Simulation summary

We ran r2SCAN+rVV10 on HgAgSI (P212121) and found that its mean Bader basin volume (Ag) is 23.4 Å³, its mean Bader basin volume (Hg) is 25.6 Å³, its mean Bader basin volume (S) is 24.4 Å³ and its mean Bader basin volume (I) is 41.9 Å³.
When GaPt3B (P21/m) is calculated with r2SCAN, the mean Bader basin volume (Pt) is 17.6 Å³, the mean Bader basin volume (Ga) is 11.8 Å³ and the mean Bader basin volume (B) is 5.8 Å³.
When InGdCl6 (C2) is calculated with r2SCAN+rVV10, the mean Bader basin volume (Gd) is 16.2 Å³, the mean Bader basin volume (In) is 13.5 Å³ and the mean Bader basin volume (Cl) is 32.4 Å³.
When Cu2Zr (I4/mmm) is calculated with r2SCAN, the mean Bader basin volume (Zr) is 14.7 Å³ and the mean Bader basin volume (Cu) is 15.5 Å³.
When Al4Nb5 (P63/mcm) is calculated with r2SCAN, the mean Bader basin volume (Nb) is 18.4 Å³ and the mean Bader basin volume (Al) is 15.2 Å³.
When SnPd2La (Pnma) is calculated with r2SCAN, the mean Bader basin volume (La) is 22.5 Å³, the mean Bader basin volume (Pd) is 22.3 Å³ and the mean Bader basin volume (Sn) is 21.7 Å³.
When ZnEuPH (P63mc) is calculated with r2SCAN, the mean Bader basin volume (Eu) is 19.8 Å³, the mean Bader basin volume (Zn) is 14.8 Å³, the mean Bader basin volume (P) is 26.7 Å³ and the mean Bader basin volume (H) is 8.6 Å³.
When Pd6La5 (Cmmm) is calculated with r2SCAN, the mean Bader basin volume (La) is 23.2 Å³ and the mean Bader basin volume (Pd) is 26.4 Å³.
We ran r2SCAN+U on Cu6TaO8 (F222) and found that its mean Bader basin volume (Cu) is 14.0 Å³, its mean Bader basin volume (Ta) is 8.9 Å³ and its mean Bader basin volume (O) is 11.6 Å³.
When Pt2Nb3Ti4 (P-3m1) is calculated with r2SCAN, the mean Bader basin volume (Ti) is 10.5 Å³, the mean Bader basin volume (Nb) is 17.9 Å³ and the mean Bader basin volume (Pt) is 25.1 Å³.
We ran r2SCAN+rVV10 on Cr8MnZn3Te16 (R3m) and found that its mean Bader basin volume (Zn) is 17.3 Å³, its mean Bader basin volume (Mn) is 16.9 Å³, its mean Bader basin volume (Cr) is 12.2 Å³ and its mean Bader basin volume (Te) is 35.6 Å³.
When AlNbTiC (P63mc) is calculated with r2SCAN, the mean Bader basin volume (Ti) is 10.0 Å³, the mean Bader basin volume (Nb) is 14.6 Å³, the mean Bader basin volume (Al) is 20.2 Å³ and the mean Bader basin volume (C) is 11.9 Å³.
We ran r2SCAN+rVV10 on Bi2AuBa6I3 (C2/m) and found that its mean Bader basin volume (Ba) is 31.6 Å³, its mean Bader basin volume (Au) is 51.3 Å³, its mean Bader basin volume (Bi) is 61.1 Å³ and its mean Bader basin volume (I) is 56.6 Å³.
We ran r2SCAN on GaY4Ge3 (Pmm2) and found that its mean Bader basin volume (Y) is 17.3 Å³, its mean Bader basin volume (Ga) is 27.4 Å³ and its mean Bader basin volume (Ge) is 29.1 Å³.
We ran r2SCAN+U on VWO4 (Pbcn) and found that its mean Bader basin volume (V) is 7.7 Å³, its mean Bader basin volume (W) is 9.7 Å³ and its mean Bader basin volume (O) is 11.6 Å³.
When Sr2AgBi2 (C2/m) is calculated with r2SCAN+rVV10, the mean Bader basin volume (Sr) is 21.7 Å³, the mean Bader basin volume (Ag) is 26.8 Å³ and the mean Bader basin volume (Bi) is 44.9 Å³.
We ran r2SCAN on Sn2V4Nb3 (P-3m1) and found that its mean Bader basin volume (Nb) is 18.2 Å³, its mean Bader basin volume (V) is 13.2 Å³ and its mean Bader basin volume (Sn) is 22.3 Å³.
We ran r2SCAN on YMg5Ir (Cmcm) and found that its mean Bader basin volume (Y) is 17.8 Å³, its mean Bader basin volume (Mg) is 16.6 Å³ and its mean Bader basin volume (Ir) is 51.3 Å³.
When Ga3MnCa (I-4m2) is calculated with r2SCAN, the mean Bader basin volume (Ca) is 14.4 Å³, the mean Bader basin volume (Mn) is 16.2 Å³ and the mean Bader basin volume (Ga) is 22.0 Å³.
When Al5CuSc6 (Cmmm) is calculated with r2SCAN, the mean Bader basin volume (Sc) is 12.5 Å³, the mean Bader basin volume (Cu) is 22.1 Å³ and the mean Bader basin volume (Al) is 26.1 Å³.
When Pt3Sr2Ge (R-3m) is calculated with r2SCAN, the mean Bader basin volume (Sr) is 16.7 Å³, the mean Bader basin volume (Pt) is 23.0 Å³ and the mean Bader basin volume (Ge) is 17.6 Å³.
We ran r2SCAN+rVV10 on C3H10Br3NSn (P21) and found that its mean Bader basin volume (N) is 8.6 Å³, its mean Bader basin volume (H) is 6.0 Å³, its mean Bader basin volume (Sn) is 27.7 Å³, its mean Bader basin volume (C) is 9.5 Å³ and its mean Bader basin volume (Br) is 39.1 Å³.
When pentahydrite (MgSO4·5H2O) is calculated with r2SCAN+rVV10, the mean Bader basin volume (Mg) is 4.6 Å³, the mean Bader basin volume (H) is 1.7 Å³, the mean Bader basin volume (S) is 3.5 Å³ and the mean Bader basin volume (O) is 16.6 Å³.
When InLiTeSe (Cc) is calculated with r2SCAN+rVV10, the mean Bader basin volume (Li) is 3.9 Å³, the mean Bader basin volume (In) is 22.7 Å³, the mean Bader basin volume (Te) is 48.9 Å³ and the mean Bader basin volume (Se) is 40.9 Å³.